DFT results

formula; system; functional; remark; result
a 3-layer stack of H-MoTe2 in AbA BcB AbA stacking; sites lettered from the bottom, anions in capitals; optB86b-vdW; "not checked against measurements; sensitive to the choice of valence shells"; interlayer binding energy (per interface) 24.83 meV/Å²
aqueous Hf(OH)3-OHf(OH)3 + HF2⁻ reaction (Hf–O cleavage, HfO2 cluster model); 1 M etchant, 2 more waters treated explicitly, bond from the metal to the incoming group forms first; ωB97M-V/SMD//B3LYP-D4; "this method missed its lab check; includes the metal's uptake of water; the metal may hold too few waters; forms with a further bridge, which can be much lower, were left out"; Gibbs energy of the third transition state relative to the separated reactants (Hf-F forms, 25 °C) -101.9 kJ/mol